* trigonal Ca₂SnTe₃(112̄0) in P3̄m1, 6.7 Å film: DFT-HSE06 mean distance to the nearest neighbour 3.110 Å, distance between the film's outermost nuclei 4.538 Å, shortest distance between two atoms 3.016 Å
* monoclinic MnFe₅Co₆ in C2/m: DFT-HSE06 density of states within about 0.4 eV of the Fermi level 0.122 states/eV per atom, spin polarisation near the Fermi level 85.34 %, largest spin moment on one atom 3.604 μB